Formula & Case & Theory & Remark & Result \\
\hline
m-HfO2(010) between two W(110) contacts (5.6 extra O/nm²) & W atom (bonded to 1 H at 1.90 Å, 1 O at 2.30 Å and 7 W at 2.63 to 3.12 Å; bonded to the added H; in the electrode's outer plane) at interstitial H (1.3 Å outside the electrode's outer plane) in a stack & PBEsol ΔSCF on r2SCAN geometries & atoms' shifts narrowly missed their lab check; one small model of the interface & W 4f binding energy shift with respect to the same atom without the defect 0.11 eV; initial-state W 4f binding energy shift relative to the same atom in the defect-free structure 0.10 eV; final-state contribution to the W 4f core-level shift relative to the same atom without the defect 0.01 eV \\
1L WSe2 covered by amorphous HfO2 & W atom (bonded to 1 H at 1.88 Å and 5 Se at 2.49 to 2.53 Å; bonded to the added H; 3.1 Å into the monolayer WSe2 from the other interface) at a Se vacancy with added 2 H (charge -1; spin moment 1 μB; 2.0 Å into the monolayer WSe2 from the interface) in a stack & HSE06 ΔSCF on HSE06+D3(BJ) geometries & atoms' shifts narrowly missed their lab check; one small model of the interface; the mean of any spin-split line & W 4f binding energy shift with respect to the same atom without the defect -0.62 eV \\
W(001)/o-Hf0.5Zr0.5O2/W(001) heterostructure with excess O at an areal density of 6.0 nm⁻² & W atom (bonded to 1 O at 1.95 Å, 1 N at 2.08 Å and 6 W at 2.72 to 3.32 Å; bonded to the added N; in the electrode's outer plane that the polarization points away from) at N on O's site (1.3 Å outside the electrode's outer plane that the polarization points away from) in a stack & PBEsol ΔSCF on r2SCAN geometries & atoms' shifts narrowly missed their lab check; one small model of the interface; the stack has a lower, rebuilt form & W 4f binding energy shift with respect to the same atom without the defect -0.10 eV; initial-state W 4f binding energy shift relative to the same atom in the defect-free structure -0.11 eV; final-state contribution to the W 4f core-level shift relative to the same atom without the defect 0.01 eV \\